Computed values

With DFT-PBE, we obtain for TaTiRe2 (P2/m) an average volume per atom of 15.8 Å3/atom.
With PBE+D3(BJ), we obtain for As$_{2}$Ga$_{3}$N (I$\bar{4}$m2, #119) an average volume per atom of 18.8 Å3/atom.
With MACE-MPA-0 (machine-learned potential), we obtain for Cl$_{6}$K$_{3}$Sc (Fm$\bar{3}$m, #225) an average volume per atom of 32.5 Å3/atom.
Calculations on Al$_{2}$InN$_{3}$ (P$\bar{3}$m1, #164) with DFT (LDA) yield a directionally averaged hole effective mass (harmonic mean) of 0.651 m_e.
With DFT-PBE, we obtain for AlFeLa$_{2}$O$_{6}$ (Fm$\bar{3}$m, #225) a magnetization M of 0.49 μB/atom.
Calculations on MgPbSSe (R3m, #160) with DFT-PBEsol yield an average volume per atom of 22.9 Å3/atom.
Calculations on La$_{2}$O$_{6}$W (I$\bar{4}$2m, #121) (biaxial ε$_{∥}$ = -1%, (001) plane) with DFT-PBE yield an energy relative to the unstrained structure of 1.247 meV/atom and an average in-plane normal stress (+ tensile, − compressive) of -1.204 GPa.
With DFT-PBE, we obtain for LaLuO$_{3}$ (P3m1, #156) (pressurized to 16 GPa) (remark: without LO-TO splitting) an ω$_{max}$(Γ) of 557 cm^-1.
With Stillinger-Weber (force field), we obtain for ordered Cd$_{0.5}$Hg$_{0.5}$S$_{0.5}$Se$_{0.5}$ (R3m, #160) a bulk elastic modulus of 57 GPa.
With PET-OMAD-S (machine-learned potential), we obtain for Cd$_{2}$HgTe$_{3}$ (I$\bar{4}$m2, #119) (biaxial ε$_{∥}$ = -1.6%, (001) plane) a wavenumber of the lowest-lying optical phonon at the Brillouin zone centre (negative if imaginary) of 22.26 cm^-1.
Calculations on BiKO$_{6}$V$_{2}$ (P4mm, #99) with PBE+U yield an average volume per atom of 14.4 Å3/atom.
Calculations on ReNbTe4 (P3m1) with r²SCAN+rVV10 (remark: doubtful: it includes the strain energy of another functional's geometry) yield a ΔH$_{f}$ of -0.12 eV atom⁻¹.
Calculations on AgLaO$_{6}$V$_{2}$ (P4/mmm, #123) with DFT-PBEsol yield a magnetization M of 0.16 μB/atom.
With DFT-PBE, we obtain for AlO$_{4}$Pt$_{2}$ (Fd$\bar{3}$m, #227) a wavenumber of the lowest-lying optical phonon at the Brillouin zone centre (negative if imaginary) of -334.9 cm^-1.
Calculations on an atomically thin sheet of SeSn (+4.5% equibiaxial in-plane strain) with DFT-PBEsol (remark: doubtful: the k-points may have missed a band edge, or a crossing of bands) yield a calculated E$_{gap}$ of 1.11 eV.
Calculations on NaLiHg (P-6m2) with DFT-PBE yield a density of 5.373 g/cm³, a mean nearest-neighbour distance of 3.021 angstrom, a length of lattice vector a of 5.008 angstrom, a c-axis length of 3.280 angstrom and a mean distance between the lithium site and the 3 closest atoms of 2.892 angstrom.
With DFT-PBEsol, we obtain for Cd$_{2}$HgSeTe$_{2}$ (P3m1, #156) a ΔH$_{f}$ of -0.33 eV atom⁻¹.
Calculations on Ga$_{2}$O$_{2}$Se (I4/mmm, #139) with MACE-MPA-0 (machine-learned potential) (remark: doubtful: the cell is unstable against strain in DFT) yield a stiffness matrix element C11 of 185.4 GPa, a stiffness matrix element C12 of 143.5 GPa, a stiffness matrix element C13 of -3.67 GPa, a stiffness matrix element C33 of 96.24 GPa and a stiffness matrix element C44 of -40.61 GPa.
With PET-OMAD-S (machine-learned potential), we obtain for ordered Ta$_{0.5}$Nb$_{0.5}$C (P$\bar{6}$m2, #187) (biaxial ε$_{∥}$ = +1.2%, (10$\bar{1}$0) plane) an average volume per atom of 11.4 Å3/atom.
With CHGNet 0.3.0 (machine-learned potential), we obtain for C$_{3}$NbTaTi (I4mm, #107) (biaxial ε$_{∥}$ = -1.6%, (001) plane) an average volume per atom of 10.9 Å3/atom.
With DFT-PBE, we obtain for LiZn2InTe4 (I-42m) (at 0.5 GPa) a directionally averaged hole effective mass (harmonic mean) of 0.265 m_e.
With PET-OMat-S (machine-learned potential), we obtain for Sn3GeSi (R3m) (-1% biaxial strain in the (0001) plane) an energy relative to the unstrained structure of 2.007 meV/atom and an average in-plane normal stress (+ tensile, − compressive) of -1.061 GPa.
Calculations on CoInO$_{2}$ (P4$_{1}$2$_{1}$2, #92) with DFT (r2SCAN) yield a magnetization M of 0.00 μB/atom.
Calculations on GeHf$_{2}$P$_{4}$Zn (I$\bar{4}$, #82) with DFT-PBE yield a calculated E$_{gap}$ of 0.00 eV.
With DFT-PBEsol, we obtain for CoGe (Pm-3m) (on the lattice of CoFe) a max. atomic spin moment m$_{s}$ of 0.499 μ_B, a Voigt–Reuss–Hill shear modulus of 26.07 GPa, a Young's modulus (Voigt–Reuss–Hill average) of 75.67 GPa and a ν$_{VRH}$ of 0.451.
Calculations on AgCl$_{2}$Na (R$\bar{3}$m, #166) with DFT-PBEsol (remark: doubtful) yield a directionally averaged hole effective mass (harmonic mean) of 1.381 m_e.
Calculations on Sb (Pm$\bar{3}$m, #221) (pressurized to 8 GPa) with r²SCAN+D3(BJ) yield a mean Fermi speed of 17.31 10⁵ m/s.
Calculations on ordered Zr$_{0.5}$Ti$_{0.5}$Si (Pmmm, #47) (pressurized to 12 GPa) with DFT (r2SCAN) yield a largest Ti–ligand distance in the first coordination shell of 2.837 angstrom and a relative change in volume ΔV/V$_{0}$ of -8.057 %.
With DFT-PBEsol, we obtain for Ba-I a density of states within about 0.2 eV of the Fermi energy of 1.224 states/eV per atom, a mean Fermi speed of 3.993 10⁵ m/s, a Voigt–Reuss–Hill shear modulus of 6.46 GPa, a Young's modulus (Voigt–Reuss–Hill average) of 15.76 GPa, a stiffness matrix element C11 of 12.99 GPa and a stiffness matrix element C12 of 7.55 GPa. Measurements on it find a shear modulus of 5 GPa, a Young's modulus of 13 GPa (bcc), a C11 of 12.6 GPa (single crystal) and a C12 of 8 GPa (single crystal).
Calculations on BiI (Fm$\bar{3}$m, #225) with PET-OMAD-S (machine-learned potential) (remark: doubtful: it includes the strain energy of another functional's geometry) yield an energy relative to the C2/m phase of 507.1 meV/atom.
With rev-vdW-DF2, we obtain for an atomically thin sheet of ordered Sc$_{2}$Se$_{0.5}$S$_{2.5}$ a calculated E$_{gap}$ of 1.26 eV.
With PBE+D3(BJ), we obtain for AlN$_{2}$P (P$\bar{6}$m2, #187) a wavenumber of the lowest-lying optical phonon at the Brillouin zone centre (negative if imaginary) of -427.4 cm^-1.